DFT results

aluminium antimonide (AlSb) (RTA solution of the Boltzmann transport equation at 300 K) was studied in HSE06 (partly with r²SCAN force constants) + Boltzmann transport (3- and 4-phonon and isotope scattering), where its phonon MFP at 10% thermal conductivity accumulation equals 75 nm, its phonon MFP at 50% thermal conductivity accumulation equals 370 nm and its phonon MFP at 90% thermal conductivity accumulation equals 2500 nm.